(100)-oriented tetragonal FePdP surface [P4/nmm], 10.8 Å thin film; r2SCAN; work function 4.9 eV
rock-salt HfN, substitutional Ga impurity at the Hf site, 1/16 substitution; r2SCAN; lattice constant a 4.501 Å; mean distance from the doped site to its 6 nearest neighbours 2.175 Å; change in volume per atom -0.694 %
(11-20)-oriented trigonal ordered Mg0.25Cd0.25Zn0.5Te surface [P3m1], 6.6 Å thin film; r2SCAN+rVV10; surface energy 0.4 J/m2
ZrNb4Mn5 [P4/mmm], (101) surface, 6.0 Å film; PBEsol+DMFT; largest lasting moment of a d shell in the paramagnet 3.706 μB; largest instantaneous moment of a d shell 3.821 μB
orthorhombic CsRbMgMnF6 [Pmmm]; r2SCAN; bulk modulus 74 GPa
Rb2KNaCu2As2 [Pm]; LDA (remark: doubtful: it includes the strain energy of another functional's geometry); energy of mixing from RbKCuAs and RbNaCuAs in the Ama2 structure -4.497 meV/atom
cubic LiBa4Ru3O12 [Im-3m]; HSE06 (remark: not the ground state); density of states within about 0.4 eV of the Fermi level 0.018 states/eV per atom
(110)-oriented cubic CsVCl6 surface [F-43m], 17.7 Å thin film; HSE06; surface energy 0.0 J/m2